Calculated properties

Rb3As (P63/mmc) / r2SCAN+rVV10 / V/N: 41.7 Å³ per atom
CaMgIn4S8 (R3m) / r2SCAN meta-GGA / V/N: 23.6 Å³ per atom
monoclinic NpNb$_2$O$_8$ (C2/m, No. 12) / r2SCAN meta-GGA / V/N: 12.3 Å³ per atom
Tl2SbOF5 (I4mm) / r2SCAN+rVV10 / V/N: 17.6 Å³ per atom
monoclinic platinum(II) sulfate (PtSO$_4$) (C2/c, No. 15) / r2SCAN meta-GGA / V/N: 14.3 Å³ per atom
trigonal PbPdNpO$_6$ (P$\bar{3}$1c, No. 163) / r2SCAN meta-GGA / V/N: 14.9 Å³ per atom
tetragonal VTe$_4$ (P4/nbm, No. 125) / r2SCAN+rVV10 / V/N: 28.4 Å³ per atom
monoclinic Sc$_7$Zr$_3$ (C2/m, No. 12) / r2SCAN meta-GGA / V/N: 24.2 Å³ per atom
monoclinic RbAg$_2$BrCl$_2$ (P2$_1$/m, No. 11) / r2SCAN+rVV10 / V/N: 27.5 Å³ per atom
Rb6NpO6 (R-3) / r2SCAN+U / V/N: 21.6 Å³ per atom
Ba2MnTiO6 (Fm-3m) / r2SCAN+U / V/N: 12.3 Å³ per atom
rhombohedral NiTi$_4$(PO$_4$)$_6$ (R$\bar{3}$, No. 148) / r2SCAN+U / V/N: 12.4 Å³ per atom